1. MgSiAs2 in P3m1, (11-20) surface, 4.0 Å film: PBEsol+D3(BJ) ionization potential 5.47 eV